Calculated properties

When a (010) slab of Co5CuAl6 (No. 65) (12.1 Å slab) is calculated with SevenNet-l3i5 (machine-learned potential), the surface energy γ is 1.75 J/m2.
We ran r2SCAN meta-GGA on the (001) surface of AuSb (Pnma) (11.2 Å film) (remark: doubtful) and found that its surface energy γ is 0.44 J/m2.
We ran PET-MAD-S 1.6 (machine-learned potential) on the (100) surface of TaPt4 (I4/m) (12.5 Å film) and found that its surface energy γ is 2.51 J/m2.
When a (100) slab of Ca2Ag (No. 139) (3.7 Å slab) is calculated with r²SCAN+SOC (remark: doubtful: it includes the strain energy of another functional's geometry), the surface energy γ is 0.75 J/m2.
When a (101) slab of La5Cu4Zn (No. 123) (10.6 Å slab) is calculated with DFT (PBEsol), the surface energy γ is 1.12 J/m2.
When the (001) surface of Zn2ZrGe2 (Cmcm) (3.8 Å film) is calculated with DFT (PBEsol), the surface energy γ is 1.31 J/m2.
We ran DFT (PBEsol) on a (110) slab of BeZnS2 (No. 122) (3.6 Å slab) and found that its surface energy γ is 0.50 J/m2.
We ran HISS on a (110) slab of Ti3FeRh2 (No. 123) (6.2 Å slab) (remark: doubtful: it includes the strain energy of another functional's geometry) and found that its surface energy γ is 2.63 J/m2.